## bare W(110) versus amorphous Ta2O5 with 4.7 OH per nm², initial uptake of tetrakis(dimethylamido)hafnium after the inhibitor trimethoxy(propyl)silane (100 Pa; a full layer wherever it stays), precursor at 10 Pa
transition-state theory on r2SCAN+rVV10 (no better than guessing on published processes) results
remark: this method missed its lab check on sticking probabilities; first steps on ideal surfaces, not a film's selectivity; one patch of a glass that a learned potential made; the slab has a lower form; this approach missed its lab check on selectivity; uptake on Ta2O5 may be too high
log10 of the uptake rate ratio of W(110) to Ta2O5 at 150 °C: -15.6